Calculated properties

When monoclinic Al<sub>3</sub>In<sub>9</sub>P<sub>2</sub>Sb<sub>10</sub> (space group Cm, No. 8) is calculated with MACE-MPA-0+D3(BJ) (machine-learned potential), the shear modulus (Hill average) is 19.34 GPa, the Young's modulus (Hill average) is 51.53 GPa, the highest zone-centre vibration of the computed cell is 407.7 cm⁻¹, the energy of mixing from In6PSb5 and Al6PSb5 in the Pmm2 structure is -4.256 meV/atom, the Poisson's ratio (Hill average) is 0.332 and the Vickers hardness (empirical estimate) is 2.920 GPa.
When a (001)-oriented orthorhombic BaPd<sub>4</sub>B surface (space group Pnma, No. 62) (d<sub>slab</sub> = 11.9 Å) is calculated with hybrid DFT (HSE06), the work function is 2.84 eV.
When monoclinic Ge<sub>2</sub>SbSe<sub>3</sub> (space group P2<sub>1</sub>/m, No. 11) is calculated with r2SCAN+SOC (remark: doubtful: it includes the strain energy of another functional's geometry), the energy of formation is -0.14 eV/atom.
We ran hybrid DFT (HSE06) on the (001) surface of Ti5Co6Cu (space group Immm) (12.1 Å film) and found that its computed band gap is 0.00 eV.
We ran AM05+SOC on orthorhombic FeCo<sub>2</sub>Ge<sub>2</sub> (space group Pmma, No. 51) and found that its net moment is 0.50 μB/atom.
We ran DFT-PBEsol on neutral V<sub>Si</sub> in rhombohedral Ti<sub>5</sub>Si (space group R32, No. 155) (24 atoms/cell) and found that its density of states within about 0.4 eV of the Fermi level is 1.141 states/eV per atom.
When tetragonal ZnGa<sub>3</sub>Al<sub>12</sub> (space group P4/mmm, No. 123) is calculated with r2SCAN+SOC (remark: doubtful), the density of states within about 0.4 eV of the Fermi level is 0.397 states/eV per atom.
We ran hybrid DFT (HSE06) on a (11-20)-oriented trigonal PbVAsO<sub>6</sub> surface (space group P312, No. 149) (d<sub>slab</sub> = 10.0 Å) and found that its surface energy is 0.18 J/m2.
When Sr3In4Ge2 (space group C2/m) is calculated with SG4 (remark: doubtful: it includes the strain energy of another functional's geometry), the energy of formation is -0.45 eV/atom.
We ran DFT (r2SCAN) on the (010) surface of CoNi5 (space group Cmmm) (10.4 Å film) and found that its computed band gap is 0.00 eV.
We ran hybrid DFT (HSE06) on triclinic Zn<sub>5</sub>SSe<sub>3</sub>Te (space group P1, No. 1) and found that its computed widest gap near the Fermi level is 2.027 eV and its computed gap between filled and empty levels is 2.027 eV.
When monoclinic Au<sub>3</sub>In<sub>2</sub>Bi<sub>2</sub> (space group C2/m, No. 12) is calculated with DFT (r2SCAN), the volume is 25.3 Å³/atom.